SrFeOsO$_{6}$ (P312); GGA-PBEsol (remark: doubtful); magnetic moment: 0.00 μB/atom
InSiTe$_{3}$ (P$\bar{3}$1m); r²SCAN+D4; harmonic average of the effective mass of holes over crystal directions: 0.406 m_e
In$_{2}$GeSTe$_{2}$(110) surface (I4mm), 5.9 Å thick film; HSE (remark: doubtful); D(E) averaged from about 0.2 eV below to about 0.2 eV above E$_{F}$: 0.305 states/eV per atom
D024 TiPd$_{3}$; HSE; D(E) averaged from about 0.4 eV below to about 0.4 eV above E$_{F}$: 0.256 states/eV per atom
BaScAuSe$_{3}$ (Cmcm), La$_{Ba}$, substitution level 1/6; r²SCAN; unit-cell parameter a: 4.156 angstrom; lattice parameter b: 13.92 angstrom; length of lattice vector c: 10.44 angstrom; ⟨d⟩ from the doped site to its 10 NNs: 3.345 angstrom; relative change in volume per atom: -1.184 %
TaPtIn (F$\bar{4}$3m); HSE; conduction-band effective mass: 0.65 m_e
WPt$_{2}$Ni$_{2}$ (C2/m), neutral H$_{i}$, supercell of 30 atoms; HSE; D(E) averaged from about 0.4 eV below to about 0.4 eV above E$_{F}$: 0.463 states/eV per atom
MgZn$_{2}$(001) surface (C2/c), 9.7 Å thick film; r²SCAN; surface formation energy: 0.52 J/m^2
IrO$_{2}$ (Pa$\bar{3}$), P$_{O}$, substitution level 1/16; SevenNet-0 (machine-learned potential); substitution energy E$_{sub}$: 2.97 eV
BiBr3 (R-3); PET-OMAD-S+D3(BJ) (machine-learned potential); bulk modulus B: 14 GPa
BeZnSn$_{2}$As$_{4}$ (I$\bar{4}$); HSE; calculated smallest direct gap: 1.150 eV; harmonic average of the effective mass of holes over crystal directions: 0.150 m_e
hexagonal perovskite Ba$_{5}$Ta$_{4}$O$_{15}$, Hf$_{Ta}$ (3-fold site), substitution level 1/4; r²SCAN; net spin magnetic moment per cell: 1 μB; maximum spin magnetic moment on a single atom: 0.307 μB
Co4N (Pm-3m), Cd substituting for Co (12-fold site), 1 in 32; r²SCAN; unit-cell parameter a: 3.718 angstrom; ⟨d⟩ from the doped site to its 12 NNs: 2.726 angstrom; relative change in volume per atom: 1.006 %
CrFeSi (F-43m), (110) surface, 13.1 Å film; LDA; calculated VBM–CBM gap: 0.00 eV
MoW$_{5}$Ir$_{4}$Ni$_{2}$ (Cm); r²SCAN; density ρ: 18.24 g/cc; average nearest-neighbor distance: 2.683 angstrom; unit-cell parameter a: 26.70 angstrom; lattice parameter b: 2.754 angstrom; length of lattice vector c: 4.785 angstrom; β (conventional cell): 100.3 degrees
BaSrSi (Pnma), Rb$_{Ba}$, substitution level 1/8; r²SCAN; unit-cell parameter a: 8.665 angstrom; lattice parameter b: 5.208 angstrom; length of lattice vector c: 9.664 angstrom; mean dopant–nearest-neighbour distance: 3.589 angstrom; relative change in volume per atom: 0.497 %
LaPt$_{2}$Ge(100) surface (Pnma), 7.6 Å thick film; HISS; electron work function: 4.61 eV
SnMoSe$_{4}$ (Cm), atomically thin sheet, thickness of 2 layers; r²SCAN; calculated VBM–CBM gap: 0.00 eV
chalcopyrite CuBSe$_{2}$, Bi$_{Cu}$, substitution level 1/10; GGA-PBEsol; substitution energy E$_{sub}$: 3.95 eV
CdZnS$_{2}$(100) surface (Pna2$_{1}$), 10.2 Å thick film; WC (remark: doubtful: it includes the strain energy of another functional's geometry); surface formation energy: 0.49 J/m^2
Cd$_{3}$Zn$_{3}$S$_{2}$Se$_{4}$ (Pm); PET-OMAD-S (machine-learned potential); heat of formation: -0.63 eV/atom
VNiSi (Pnma), (010) surface, 5.3 Å film; PBEsol+DMFT; largest lasting magnetic moment of any d shell in the paramagnetic regime: 1.592 μB; max. instantaneous d moment: 2.458 μB; ratio of the quasiparticle effective mass to the band mass: 2.425
Sr2Cu2BiSb (C2/m); GGA-PBEsol; D(E) averaged from about 0.4 eV below to about 0.4 eV above E$_{F}$: 0.256 states/eV per atom; G$_{Hill}$: 33.27 GPa; modulus of elasticity (Hill average): 81.84 GPa; highest zone-center phonon frequency of the computed cell: 191.7 cm⁻¹; mixing energy relative to SrCuBi and SrCuSb in the P63/mmc structure: 1.218 meV/atom; Poisson's ratio (Hill): 0.230
HoFe3BC (P63/mmc, no. 194); HSE; calculated VBM–CBM gap: 0.00 eV
Ca3In4Ge2 (P31m), Pb substituting for In (12-fold site), 1 in 12; GGA-PBEsol; D(E) averaged from about 0.4 eV below to about 0.4 eV above E$_{F}$: 0.375 states/eV per atom
beta-BaZrF$_{6}$(110) surface, 6.3 Å thick film; GGA-PBEsol; surface formation energy: 0.30 J/m^2
Hf5In2 (C2/m), (100) surface, 12.6 Å film; GGA-PBEsol; average nearest-neighbor distance: 2.989 angstrom; geometric slab thickness excluding atomic radii: 11.28 angstrom; smallest interatomic separation: 2.915 angstrom
RhCu$_{2}$Al$_{3}$ (P4/mmm), Si$_{Al}$ (next to 6 Al, 4 Cu and 4 Rh), substitution level 1/12; r²SCAN; unit-cell parameter a: 3.017 angstrom; length of lattice vector c: 8.572 angstrom; ⟨d⟩ from the doped site to its 14 NNs: 2.709 angstrom; relative change in volume per atom: -0.363 %
Rb2Mn3O4 (P-1), Al substituting for Mn (site 2 of 2), 1 in 12; r²SCAN (remark: not the ground state); substitution energy E$_{sub}$: -2.31 eV
Zr$_{5}$Pb$_{3}$Se (P6$_{3}$/mcm), neutral V$_{Se}$, supercell of 36 atoms; r²SCAN+SOC; D(E) averaged from about 0.4 eV below to about 0.4 eV above E$_{F}$: 0.503 states/eV per atom
BaCa$_{3}$Ru$_{4}$O$_{12}$ (Pm); GGA-PBEsol (remark: doubtful); magnetic moment: 0.32 μB/atom
La$_{3}$Y$_{12}$Sc (P4/mmm), neutral V$_{Y}$ (site 1 of 5), supercell of 32 atoms; GGA-PBEsol; D(E) averaged from about 0.4 eV below to about 0.4 eV above E$_{F}$: 1.613 states/eV per atom